DFT results

## 2H-aluminum nitride, O_N-Be_Al associate, charge state 0
r2SCAN results
mean QTAIM charge q(N) of 3 atoms 2.3 Å from the centre of the defect: -2.41 e
mean QTAIM charge q(Al) of 3 atoms 2.5 Å from the centre of the defect: 2.41 e
mean QTAIM charge q(N) of 2 atoms 3.2 Å from the centre of the defect: -2.40 e
mean QTAIM charge q(Al) of 2 atoms 3.6 Å from the centre of the defect: 2.40 e
mean QTAIM charge q(N) of 2 atoms 3.7 Å from the centre of the defect: -2.40 e
mean QTAIM charge q(Al) of 2 atoms 3.8 Å from the centre of the defect: 2.40 e